Simulation summary

When HfTi5C3 (space group C2/m) is calculated with r2SCAN meta-GGA, the volume-specific absorption cross-section σ_abs/V of a small sphere in H₂O (400–700 nm) is 14 μm²/μm³ and the volume-specific absorption cross-section σ_abs/V of a small sphere in H₂O (700–1350 nm) is 7.5 μm²/μm³.
When MnGa2 (space group P4/mmm) is calculated with r2SCAN meta-GGA, the volume-specific absorption cross-section σ_abs/V of a small sphere in H₂O (400–700 nm) is 9.8 μm²/μm³ and the volume-specific absorption cross-section σ_abs/V of a small sphere in H₂O (700–1350 nm) is 8.8 μm²/μm³.
When La3CuGa10 (space group Pmmm) is calculated with r2SCAN meta-GGA, the volume-specific absorption cross-section σ_abs/V of a small sphere in H₂O (400–700 nm) is 12 μm²/μm³ and the volume-specific absorption cross-section σ_abs/V of a small sphere in H₂O (700–1350 nm) is 4.1 μm²/μm³.
When Sr2AgAu3Ge4 (space group P-4m2) is calculated with r2SCAN meta-GGA, the volume-specific absorption cross-section σ_abs/V of a small sphere in H₂O (400–700 nm) is 25 μm²/μm³ and the volume-specific absorption cross-section σ_abs/V of a small sphere in H₂O (700–1350 nm) is 5.7 μm²/μm³.
When SrFeC (space group P4/nmm) is calculated with r2SCAN+rVV10, the volume-specific absorption cross-section σ_abs/V of a small sphere in H₂O (400–700 nm) is 28 μm²/μm³ and the volume-specific absorption cross-section σ_abs/V of a small sphere in H₂O (700–1350 nm) is 7.9 μm²/μm³.
When TiNb3 (space group P4/mmm) is calculated with r2SCAN meta-GGA, the volume-specific absorption cross-section σ_abs/V of a small sphere in H₂O (400–700 nm) is 14 μm²/μm³ and the volume-specific absorption cross-section σ_abs/V of a small sphere in H₂O (700–1350 nm) is 3.8 μm²/μm³.
We ran r2SCAN meta-GGA on Ca2Pt4GaGe3 (space group P-4m2) and found that its volume-specific absorption cross-section σ_abs/V of a small sphere in H₂O (400–700 nm) is 29 μm²/μm³ and its volume-specific absorption cross-section σ_abs/V of a small sphere in H₂O (700–1350 nm) is 5.3 μm²/μm³.
When Yb2Ni12P7 (space group P-6) is calculated with r2SCAN meta-GGA, the volume-specific absorption cross-section σ_abs/V of a small sphere in H₂O (400–700 nm) is 20 μm²/μm³ and the volume-specific absorption cross-section σ_abs/V of a small sphere in H₂O (700–1350 nm) is 6.3 μm²/μm³.